1. InGaZnO4 in a low-density amorphous state at 5.53 g/cm³, O atom (bonded to 1 In, 1 Ga and 1 Zn; 2.93 Å from the defect) at an O vacancy with one H 3.2 Å away (charge -1; as H on metal; the missing O was bonded to 3 In and 1 Ga; the metals nearest to the vacant site are Zn at 1.4 Å, In at 1.8 Å, In at 2.3 Å, Ga at 3.0 Å and Ga at 3.5 Å): r2SCAN (remark: not checked against measurements; a learned potential made the glass; metals trap two of the electrons, and in HSE06 such forms are almost never as stable as charge +1; includes a lasting rearrangement of the glass; without the cell's charged background, about 0.2 eV higher per unit of positive charge; with the core hole its sign may differ) initial-state chemical shift of the O 1s binding energy from its mean in the defect-free film -0.68 eV, initial-state O 1s core-level binding energy shift relative to the same atom in the defect-free structure -0.25 eV
2. amorphous In-Ga-Zn oxide (In:Ga:Zn = 1:3:6), O atom (bonded to 1 Ga and 2 Zn; 3.02 Å from the defect) at an O vacancy holding one H (charge -1; as H on metal; the missing O was bonded to 1 Ga and 3 Zn; nearest metals Zn at 1.5 Å, Ga at 1.7 Å, Zn at 2.0 Å, Zn at 2.3 Å and Ga at 3.4 Å): r2SCAN (remark: not checked against measurements; a learned potential made the glass; metals trap two of the electrons, and in HSE06 such forms are almost never as stable as charge +1; without the cell's charged background, about 0.2 eV higher per unit of positive charge; with the core hole its sign may differ) initial-state chemical shift of the O 1s binding energy from its mean in the defect-free film -0.52 eV, initial-state O 1s core-level binding energy shift relative to the same atom in the defect-free structure -0.58 eV
3. amorphous indium gallium zinc oxide with an atomic ratio of In:Ga:Zn = 2:1:3, O atom (bonded to 4 Zn; 2.67 Å from the defect) at interstitial H (charge -1; as H on metal; nearest metals Zn at 1.7 Å, Zn at 1.8 Å, Zn at 1.9 Å, Ga at 3.5 Å and In at 3.5 Å): r2SCAN (remark: not checked against measurements; a learned potential made the glass; usually not the lowest form at this charge; includes a lasting rearrangement of the glass; without the cell's charged background, about 0.2 eV higher per unit of positive charge; with the core hole its sign may differ) initial-state chemical shift of the O 1s binding energy from its mean in the defect-free film -0.14 eV, initial-state O 1s core-level binding energy shift relative to the same atom in the defect-free structure 0.17 eV
4. amorphous InGaO_x (In/Ga = 1/5), O atom (bonded to 3 Ga; 2.77 Å from the defect) at interstitial H (charge -1; as H on metal; nearest metals Ga at 1.6 Å, In at 2.3 Å, Ga at 3.0 Å, In at 3.1 Å and Ga at 3.2 Å): r2SCAN (remark: not checked against measurements; a learned potential made the glass; usually not the lowest form at this charge; without the cell's charged background, about 0.2 eV higher per unit of positive charge; with the core hole its sign may differ) initial-state chemical shift of the O 1s binding energy from its mean in the defect-free film -0.08 eV, initial-state O 1s core-level binding energy shift relative to the same atom in the defect-free structure -0.16 eV